{"formula": "TiMoCSi", "sg": "R3m", "xc": "LDA", "computed band gap [eV]": 0.00}
{"formula": "Sb3GaSe4Te2", "case": "two-dimensional (2D) nanosheet, under an in-plane biaxial strain of +6%", "xc": "PBE0@PBE", "computed band gap [eV]": 1.44}
{"formula": "W3MoSe6Te2", "sg": "Pmm2", "xc": "PBE+D3(BJ)", "Hill-averaged shear modulus GH [GPa]": 42.29, "polycrystalline Young's modulus (Hill) [GPa]": 100.6, "Hill-averaged Poisson ratio": 0.190}
{"formula": "CaMgH4", "sg": "P2_1/m", "xc": "PET-OMat-S (machine-learned potential)", "lowest optical phonon frequency at Γ (imaginary shown as negative) [1/cm]": 95.52}
{"formula": "BaMnAsBi", "sg": "I4/mmm", "xc": "r²SCAN", "remark": "doubtful: it includes the strain energy of another functional's geometry", "formation energy [eV per atom]": -0.89}
{"formula": "Cd6Se5Te", "sg": "Cm", "xc": "bond-order (force field)", "Hill-averaged shear modulus GH [GPa]": 19.06, "polycrystalline Young's modulus (Hill) [GPa]": 50.58}
{"formula": "CuPt-type In0.5Al0.5P", "case": "(0001) biaxial strain, ε = -2.4%", "xc": "GGA-PBEsol", "electron band mass [mₑ]": 0.30}
{"formula": "ordered Ge0.25Si0.75O2", "sg": "C2", "case": "(001) biaxial strain, ε = +0.8%", "xc": "PBE+D3(BJ)", "electron band mass [mₑ]": 0.58}
{"formula": "Zr2MoN3", "sg": "P-3m1", "case": "(0001) biaxial strain, ε = +2%", "xc": "GGA-PBEsol", "lattice constant a [Å]": 3.244, "c [Å]": 7.435, "density [g cm⁻³]": 7.851, "mean nearest-neighbour distance [Å]": 2.231, "distance from molybdenum to the closest atom in its first coordination shell [Å]": 2.206, "largest Mo–ligand distance in the first coordination shell [Å]": 2.206}
{"formula": "NiAs-type PtBi", "sg": "P63/mmc", "case": "at 1.5 GPa", "xc": "r²SCAN", "density of electronic states g(E) within roughly 0.2 eV on either side of the Fermi level [states/eV per atom]": 0.431, "mean Fermi velocity ⟨vF⟩ [10⁵ m/s]": 9.475}
{"formula": "PdPt3SiGe3", "sg": "Pm", "xc": "GGA-PBEsol", "mean bond length between the Pt site and its 10 nearest neighbours [Å]": 2.710}
{"formula": "ordered Mg0.5Zn0.5SnO3", "sg": "R3", "case": "with the lattice vectors of MgZnGe2O6", "xc": "GGA-PBEsol", "electron band mass [mₑ]": 0.30}
{"formula": "PtNi3Ge2Si2", "sg": "Pm", "xc": "GGA-PBE", "cell volume per atom [Å3/atom]": 13.8}
{"formula": "ordered Hf0.5Zr0.5Si0.75Ge0.25", "sg": "Pm", "xc": "SevenNet-l3i5 (machine-learned potential)", "cell volume per atom [Å3/atom]": 17.9}
{"formula": "TlInAs2", "sg": "P4/mmm", "xc": "PW91", "density of electronic states g(E) within roughly 0.2 eV on either side of the Fermi level [states/eV per atom]": 0.397, "mean Fermi velocity ⟨vF⟩ [10⁵ m/s]": 7.877}
{"formula": "ordered AlP0.5Sb0.5", "sg": "R3m", "case": "(10-10) in-plane biaxial strain of -1.5%, no out-of-plane cell relaxation", "xc": "GGA-PBEsol", "mean nearest-neighbour distance [Å]": 2.424, "distance from antimony to the closest atom in its first coordination shell [Å]": 2.567, "largest Sb–ligand distance in the first coordination shell [Å]": 2.624}
{"formula": "CePdGa6", "sg": "P4/mmm", "case": "(100) biaxial strain, ε = -2%", "xc": "r²SCAN", "remark": "doubtful: the average over energy may be far from the value at the Fermi level itself, and can even change the other way", "density of electronic states g(E) within roughly 0.2 eV on either side of the Fermi level [states/eV per atom]": 0.646}
{"formula": "CsRbFe4As4", "sg": "C2/m", "case": "spins ferromagnetic", "xc": "GGA-PBEsol", "formation energy [eV per atom]": -0.31}
{"formula": "Ge3Sn3C2", "sg": "R3m", "xc": "revPBE", "density of electronic states g(E) within roughly 0.2 eV on either side of the Fermi level [states/eV per atom]": 0.215}
{"formula": "SrBaHf2O6", "sg": "P4/mmm", "xc": "r²SCAN", "computed band gap [eV]": 4.22}
{"formula": "ReRh", "sg": "P4/mmm", "case": "-1% strain applied along the [110] axis", "xc": "GGA-PBE", "density of electronic states g(E) within roughly 0.2 eV on either side of the Fermi level [states/eV per atom]": 0.931, "mean Fermi velocity ⟨vF⟩ [10⁵ m/s]": 5.116, "strain energy Es [meV/atom]": 1.496, "σ (uniaxial, tension positive) [GPa]": -3.292}
{"formula": "ScSi2NbTe8", "sg": "Cm", "case": "-1.5% strain applied along the [010] axis", "xc": "GGA-PBEsol", "largest Si–ligand distance in the first coordination shell [Å]": 2.728}
{"formula": "Ag2CuSn", "sg": "P-6m2", "xc": "r²SCAN", "lattice constant a [Å]": 3.049, "c [Å]": 17.97, "density [g cm⁻³]": 9.136, "mean nearest-neighbour distance [Å]": 2.785, "distance from silver to the closest atom in its first coordination shell [Å]": 2.676, "largest Ag–ligand distance in the first coordination shell [Å]": 3.112}
{"formula": "PbTaAsO6", "sg": "P312", "xc": "GGA-PBE", "bulk elastic modulus [GPa]": 102}